PaPd₆In (space group No. 123) | DFT-r2SCAN | reflectance at 450 nm 56 % | reflectance at 550 nm 58 % | reflectance at 633 nm 57 % | reflectance at 650 nm 57 %
Rb₃Mg₂HgCl₉ (space group No. 164) | r2SCAN+rVV10 | volume 26 Å^3/atom
K₄Mo₂O₆S₂·3H₂O (space group No. 15) | DFT-r2SCAN | elastic constant C44 12.0 GPa | elastic constant C55 8.4 GPa | elastic constant C66 7.0 GPa | elastic constant C15 3.2 GPa | elastic constant C25 -0.2 GPa | elastic constant C35 -0.5 GPa
Ca₂IrSn₈ (space group No. 123) | DFT-r2SCAN | reflectance at 450 nm 64 % | reflectance at 550 nm 70 % | reflectance at 633 nm 71 % | reflectance at 650 nm 71 %